Within DFT (PBE), the In2NSb (11-20) surface (R3m, No. 160) (t_film = 5.8 Å) is found to have a density of states within about 0.2 eV of the Fermi energy of 0.213 states/eV per atom.
Within PBEsol+U, manganese(II) selenide (R-3m, No. 166) is found to have a max. atomic spin moment m_s of 4.503 μB.
Within HSE06@PBE, ordered Ga0.5Al0.5BN2 (P3m1, No. 156) is found to have a computed smallest direct gap of 5.091 eV.
Within DFT (LDA), the (010) surface of In2GaP2As (Imm2) (18.3 Å film) is found to have a mean NN distance of 2.417 angstrom, a z_max − z_min of the slab's atomic positions of 16.50 angstrom and a minimum distance between any two atoms of 2.336 angstrom.
Within DFT (LDA), the ordered Sc0.5Al0.5N (11-20) surface (P-6m2, No. 187) (t_film = 3.5 Å) is found to have a mean NN distance of 1.921 angstrom, a z_max − z_min of the slab's atomic positions of 1.974 angstrom and a minimum distance between any two atoms of 1.843 angstrom.
Within DFT (r2SCAN), S-site As (next to 1 Pt and 2 Sn) in a sheet of tin platinum sulfide SnPt2S6 (1 out of 18) (remark: doubtful) is found to have an electron affinity of 5.91 eV.
ordered Sn0.5Si0.5O2 (C222_1, No. 20) was studied in MACE-MPA-0 (machine-learned potential), where its modulus of rigidity (Hill average) equals 19.84 GPa, its Young's modulus E in the Hill approximation equals 44.29 GPa, its Poisson's ratio ν_H in the Hill approximation equals 0.116, its aggregate compressional wave velocity V_P equals 3.747 km s⁻¹, its shear sound speed (polycrystalline) equals 2.469 km s⁻¹ and its elastic-constant Debye temperature T_D equals 307.5 K.
Within DFT (PBEsol), the rhombohedral antimony (0001) surface (R-3m, No. 166) (t_film = 11.0 Å) is found to have an E_surf of 0.28 J m-2.
cuprite copper(I) oxide was studied in DFT (PBE), where its computed band gap E_g equals 0.51 eV. As measured, Cu2O (Pn-3m) has a band gap of 2.17 eV (cubic, 298 K).
Within DFT (PBE), the calcium titanium oxide CaTi2O5 (Pmmn, No. 59) is found to have a mean atomic volume of 13.3 Å³ per atom.
Within DFT (PBEsol), O-site F in tungsten(VI) oxide (Pm-3m, No. 221) (1 out of 24) is found to have an a-axis length of 3.813 angstrom, a mean dopant–neighbour distance over the 2 closest atoms of 1.999 angstrom and a volumetric strain based on volume per atom of 0.337 %.
Within PET-OMat-S (machine-learned potential), ordered Hf0.2Zr0.8N (I4/m, No. 87) (remark: without LO-TO splitting) is found to have an ω_max(Γ) of 480 cm^-1.
Within PBE0, Ga2AlSb3 (P3m1) is found to have a computed maximum gap around the Fermi energy of 1.536 eV and a computed HOMO-LUMO gap of 1.536 eV.
C54 TiGe2 (Fddd) was studied in rSCAN, where its density of states within about 0.2 eV of the Fermi energy equals 0.340 states/eV per atom.
A neutral In monovacancy in indium aluminum oxide InAlO3 (R3c, No. 161) (supercell of 40 atoms) was studied in DFT (PBE), where its average outward displacement of the defect's nearest neighbors equals 0.139 angstrom and its largest displacement magnitude among host-lattice atoms equals 0.194 angstrom.
Within DFT (r2SCAN), Se-site Sb in Zn3Se2S (Imm2, No. 44) (doped with 25% antimony) is found to have a computed maximum gap around the Fermi energy of 0.825 eV and a computed HOMO-LUMO gap of 0.000 eV.